Simulation summary

Formula	Symmetry	Method	Result
Ag$_2$GeO$_6$Te	P$\bar{3}$1c	r2SCAN shifted to the HSE06 gap	long-wavelength index of refraction 2.03; optical permittivity ε$_{opt}$ 4.14; index of refraction n for 589 nm light 2.11; zero-frequency electronic birefringence Δn(0) 0.033; Δn at 589 nm 0.071; threshold energy for direct absorption of 1 per micrometer 2.56 eV
yttrium oxide iodide	P4/nmm	r2SCAN shifted to the HSE06 gap + spin-orbit coupling	long-wavelength index of refraction 2.12; optical permittivity ε$_{opt}$ 4.50; index of refraction n for 589 nm light 2.19; zero-frequency electronic birefringence Δn(0) 0.121; Δn at 589 nm 0.137; ν$_d$ 25
AgBaErTe$_3$	Cmcm	r2SCAN+rVV10 shifted to the HSE06 gap	long-wavelength index of refraction 2.82; optical permittivity ε$_{opt}$ 7.95; index of refraction n for 589 nm light 3.18; zero-frequency electronic birefringence Δn(0) 0.068; Δn at 589 nm 0.022; threshold energy for direct absorption of 1 per micrometer 1.75 eV
AsCsLi$_2$	Pmmn	r2SCAN+rVV10 shifted to the HSE06 gap	long-wavelength index of refraction 2.41; optical permittivity ε$_{opt}$ 5.80; index of refraction n for 589 nm light 2.86; zero-frequency electronic birefringence Δn(0) 0.132; Δn at 589 nm 0.362; threshold energy for direct absorption of 1 per micrometer 2.01 eV